DFT results

Formula & Space group & Functional & Result \\
\hline
YTl2InCl6 & R3, rhombohedral & HSE06 & stiffness matrix element C13 11.62 GPa; stiffness matrix element C33 13.54 GPa; stiffness matrix element C44 5.35 GPa; ν_VRH 0.377; polycrystalline longitudinal sound velocity 2.249 km s⁻¹; speed of sound (shear waves, polycrystal) 0.999 km s⁻¹ \\
Na2MgSiTe4 & I-42m & PBEsol & stiffness matrix element C13 13.18 GPa; stiffness matrix element C33 63.38 GPa; stiffness matrix element C44 9.62 GPa; ν_VRH 0.330 \\
Ca5Se4Te & I4/m, tetragonal & HSE06 & stiffness matrix element C13 18.74 GPa; stiffness matrix element C33 104.7 GPa; stiffness matrix element C44 26.36 GPa; ν_VRH 0.224; polycrystalline longitudinal sound velocity 4.832 km s⁻¹; speed of sound (shear waves, polycrystal) 2.882 km s⁻¹ \\
Al2GeSe & I-42d, tetragonal & PBEsol & stiffness matrix element C13 45.30 GPa; stiffness matrix element C33 91.61 GPa; stiffness matrix element C44 39.44 GPa; ν_VRH 0.281; polycrystalline longitudinal sound velocity 5.295 km s⁻¹; speed of sound (shear waves, polycrystal) 2.921 km s⁻¹ \\
NaGaVO4 & I-4, tetragonal & PBEsol & stiffness matrix element C13 35.86 GPa; stiffness matrix element C33 46.29 GPa; stiffness matrix element C44 21.43 GPa; maximum site-projected spin moment 0.757 Bohr magnetons; ν_VRH 0.333; polycrystalline longitudinal sound velocity 4.395 km s⁻¹ \\
CdZn5S4Se2 & P3m1, trigonal & PBEsol & stiffness matrix element C13 43.57 GPa; stiffness matrix element C33 130.8 GPa; stiffness matrix element C44 23.66 GPa; ν_VRH 0.322; polycrystalline longitudinal sound velocity 4.755 km s⁻¹; speed of sound (shear waves, polycrystal) 2.437 km s⁻¹ \\
RhB (rhodium monoboride) & P-6m2, hexagonal & PBEsol & stiffness matrix element C13 195.5 GPa; stiffness matrix element C33 647.0 GPa; stiffness matrix element C44 115.4 GPa; ν_VRH 0.402 \\
ZrVS3Se & P3m1 & rVV10 & stiffness matrix element C13 12.51 GPa; stiffness matrix element C33 46.23 GPa; stiffness matrix element C44 11.73 GPa; maximum site-projected spin moment 1.140 Bohr magnetons; ν_VRH 0.256 \\
KGeSb & R3m & SG4 & stiffness matrix element C13 13.33 GPa; stiffness matrix element C33 47.48 GPa; stiffness matrix element C44 15.77 GPa; ν_VRH 0.234; polycrystalline longitudinal sound velocity 3.586 km s⁻¹; speed of sound (shear waves, polycrystal) 2.112 km s⁻¹ \\
MoCu2 & I4/mmm, tetragonal & HSE06 & stiffness matrix element C13 151.6 GPa; stiffness matrix element C33 208.4 GPa; stiffness matrix element C44 108.4 GPa; ν_VRH 0.341; polycrystalline longitudinal sound velocity 5.319 km s⁻¹; speed of sound (shear waves, polycrystal) 2.612 km s⁻¹ \\
LaPdTe & P-6m2, hexagonal & PBEsol & stiffness matrix element C13 53.71 GPa; stiffness matrix element C33 103.3 GPa; stiffness matrix element C44 47.71 GPa; ħω_p (directional average) 3.434 eV; in-plane Drude plasma frequency 2.905 eV; Drude plasma energy ħω_p along the c axis 4.302 eV \\
MoSiGe & P3_212, trigonal & HSE06 & stiffness matrix element C13 129.1 GPa; stiffness matrix element C33 429.9 GPa; stiffness matrix element C44 143.8 GPa; ν_VRH 0.213; polycrystalline longitudinal sound velocity 7.241 km s⁻¹; speed of sound (shear waves, polycrystal) 4.372 km s⁻¹ \\
MgHg2ZnS4 & R3m, rhombohedral & HISS & stiffness matrix element C13 46.54 GPa; stiffness matrix element C33 115.7 GPa; stiffness matrix element C44 19.37 GPa; ν_VRH 0.352; polycrystalline longitudinal sound velocity 4.178 km s⁻¹; speed of sound (shear waves, polycrystal) 1.999 km s⁻¹ \\
BaAuZn2 & R-3m, rhombohedral & PBEsol & stiffness matrix element C13 23.60 GPa; stiffness matrix element C33 66.67 GPa; stiffness matrix element C44 9.44 GPa; ν_VRH 0.358; polycrystalline longitudinal sound velocity 3.027 km s⁻¹; speed of sound (shear waves, polycrystal) 1.425 km s⁻¹ \\
Pb4CdSe2Te3 & R3m, rhombohedral & PBEsol & stiffness matrix element C13 39.84 GPa; stiffness matrix element C33 69.24 GPa; stiffness matrix element C44 27.62 GPa; ν_VRH 0.313; polycrystalline longitudinal sound velocity 3.110 km s⁻¹; speed of sound (shear waves, polycrystal) 1.623 km s⁻¹ \\
Na2Mg2AsSb & P4mm, tetragonal & PBEsol & stiffness matrix element C13 17.48 GPa; stiffness matrix element C33 58.70 GPa; stiffness matrix element C44 14.33 GPa; ν_VRH 0.256; polycrystalline longitudinal sound velocity 4.158 km s⁻¹; speed of sound (shear waves, polycrystal) 2.381 km s⁻¹ \\
RbMgSb & P4/nmm & PBEsol & stiffness matrix element C13 13.20 GPa; stiffness matrix element C33 31.59 GPa; stiffness matrix element C44 9.89 GPa; ν_VRH 0.242; polycrystalline longitudinal sound velocity 3.260 km s⁻¹; speed of sound (shear waves, polycrystal) 1.901 km s⁻¹ \\
LiAuH2 & R-3m, rhombohedral & optB88-vdW & stiffness matrix element C13 20.48 GPa; stiffness matrix element C33 100.4 GPa; stiffness matrix element C44 20.33 GPa; ν_VRH 0.261; polycrystalline longitudinal sound velocity 2.987 km s⁻¹; speed of sound (shear waves, polycrystal) 1.699 km s⁻¹ \\
Mn4Pd3Ni & P4/mmm, tetragonal & PBEsol & stiffness matrix element C13 146.7 GPa; stiffness matrix element C33 195.7 GPa; stiffness matrix element C44 98.95 GPa; maximum site-projected spin moment 3.943 Bohr magnetons; ν_VRH 0.332; polycrystalline longitudinal sound velocity 5.118 km s⁻¹ \\
CsIBr2 (cesium dibromoiodate(I)) & R-3m, rhombohedral & AM05 & stiffness matrix element C13 4.82 GPa; stiffness matrix element C33 21.41 GPa; stiffness matrix element C44 4.24 GPa; ν_VRH 0.301; polycrystalline longitudinal sound velocity 2.030 km s⁻¹; speed of sound (shear waves, polycrystal) 1.082 km s⁻¹ \\
IrCu3 & I4/mmm, tetragonal & PBEsol & stiffness matrix element C13 195.1 GPa; stiffness matrix element C33 257.1 GPa; stiffness matrix element C44 104.0 GPa; ħω_p (directional average) 3.458 eV; in-plane Drude plasma frequency 3.830 eV; Drude plasma energy ħω_p along the c axis 2.554 eV \\
Ba2NiCu & R3m, rhombohedral & PBEsol & stiffness matrix element C13 7.08 GPa; stiffness matrix element C33 25.00 GPa; stiffness matrix element C44 2.74 GPa; ħω_p (directional average) 3.243 eV; in-plane Drude plasma frequency 3.334 eV; Drude plasma energy ħω_p along the c axis 3.052 eV \\
HfTiAuCu & P4mm, tetragonal & PBEsol & stiffness matrix element C13 122.5 GPa; stiffness matrix element C33 225.4 GPa; stiffness matrix element C44 90.10 GPa; ħω_p (directional average) 4.360 eV; in-plane Drude plasma frequency 4.624 eV; Drude plasma energy ħω_p along the c axis 3.778 eV \\
SnB2O3F2 & P31m, trigonal & rVV10 & stiffness matrix element C13 21.16 GPa; stiffness matrix element C33 76.45 GPa; stiffness matrix element C44 30.44 GPa; ν_VRH 0.212 \\
Ba2AgP & R3m, rhombohedral & PBEsol & stiffness matrix element C13 15.81 GPa; stiffness matrix element C33 36.20 GPa; stiffness matrix element C44 14.53 GPa; ν_VRH 0.290; polycrystalline longitudinal sound velocity 2.914 km s⁻¹; speed of sound (shear waves, polycrystal) 1.586 km s⁻¹ \\
AuScS2 & R-3m & PBEsol & stiffness matrix element C13 64.98 GPa; stiffness matrix element C33 267.6 GPa; stiffness matrix element C44 6.34 GPa; ν_VRH 0.384 \\
VNi5 & P4/mmm, tetragonal & PBEsol & stiffness matrix element C13 186.0 GPa; stiffness matrix element C33 324.0 GPa; stiffness matrix element C44 144.8 GPa; maximum site-projected spin moment 0.630 Bohr magnetons; ν_VRH 0.315; polycrystalline longitudinal sound velocity 6.336 km s⁻¹ \\
Ca3BeN2O & P4/mmm, tetragonal & PBEsol & stiffness matrix element C13 48.67 GPa; stiffness matrix element C33 225.1 GPa; stiffness matrix element C44 27.30 GPa; ν_VRH 0.283; polycrystalline longitudinal sound velocity 7.485 km s⁻¹; speed of sound (shear waves, polycrystal) 4.118 km s⁻¹ \\
Nb2CuGe & P4/mmm, tetragonal & HSE06 & stiffness matrix element C13 148.8 GPa; stiffness matrix element C33 231.6 GPa; stiffness matrix element C44 116.1 GPa; ν_VRH 0.341 \\
AuSbSe2 & R-3m, rhombohedral & PBEsol & stiffness matrix element C13 73.51 GPa; stiffness matrix element C33 94.04 GPa; stiffness matrix element C44 25.96 GPa; ν_VRH 0.389; polycrystalline longitudinal sound velocity 3.542 km s⁻¹; speed of sound (shear waves, polycrystal) 1.512 km s⁻¹ \\
LaAuGa2 & R-3m, rhombohedral & PBEsol & stiffness matrix element C13 54.79 GPa; stiffness matrix element C33 94.10 GPa; stiffness matrix element C44 49.90 GPa; ν_VRH 0.299; polycrystalline longitudinal sound velocity 3.830 km s⁻¹; speed of sound (shear waves, polycrystal) 2.052 km s⁻¹ \\
SrAs2Sc2O7 & R32, rhombohedral & PBEsol & stiffness matrix element C13 29.74 GPa; stiffness matrix element C33 50.28 GPa; stiffness matrix element C44 6.73 GPa; ν_VRH 0.382; polycrystalline longitudinal sound velocity 4.382 km s⁻¹; speed of sound (shear waves, polycrystal) 1.916 km s⁻¹ \\